NiCoTe4 [P2/m] / r2SCAN / volume: 23 A^3/atom
orthorhombic Ru$_{4}$AlGe$_{3}$ [Pmmm, no. 47] / r2SCAN / total magnetic moment per atom: 0.0 μ_B/atom
orthorhombic Sc$_{5}$As$_{4}$Se [Immm, no. 71] / r2SCAN / density ρ: 4.89 g/cm³ / ΔE vs. competing phases: 3 meV/atom / cohesive energy E$_{c}$: 5.10 eV atom⁻¹ / electronic density of states at the Fermi level N(E$_{F}$): 0.20 per eV per atom
monoclinic RaSr$_{2}$(O$_{2}$)$_{3}$ [C2/c, no. 15] / r2SCAN / density ρ: 5.87 g/cm³ / ΔE vs. competing phases: 25 meV/atom / cohesive energy E$_{c}$: 4.48 eV atom⁻¹